formula & space group & system & functional & result \\
\hline
In3GaO6 & R3 & -2.4% uniaxial strain along [0001] & PET-MAD-S 1.6 (machine-learned potential) & energy relative to the unstrained cell 4.080 meV/atom; uniaxial stress, positive in tension -4.587 GPa \\
Ge$_2$N$_4$Si & P2$_1$/m & +1.5% (001) biaxial strain & SevenNet-0 (machine-learned potential) & energy relative to the unstrained cell 5.426 meV/atom; mean in-plane stress, positive in tension 4.771 GPa \\